Computed values

r2SCAN+D3(BJ) predicts that CuAlCOCl4 (space group P-1) (+1% uniaxial strain along [100]) has a lowest zone-center optical phonon frequency (negative if imaginary) of 30.24 1/cm.
PBEsol gives In6 Ir1 (space group P4/mmm, No. 123) (P = 2 GPa) (remark: without LO-TO splitting) an ω_max(Γ) of 169 1/cm.
HSE06 gives Si7C (space group Pm) (on the lattice of Ge7C) (remark: without LO-TO splitting) an ω_max(Γ) of 626 1/cm.
r2SCAN predicts that As1 Nb4 P3 (space group C2, No. 5) (biaxially strained by +1.5% in the (001) plane) has an electronic DOS in a window of about ±0.2 eV centered on the Fermi energy of 0.120 states/eV per atom, a ΔE vs. the undeformed cell of 9.418 meV/atom and a mean in-plane normal stress in the tension-positive convention of 5.921 GPa.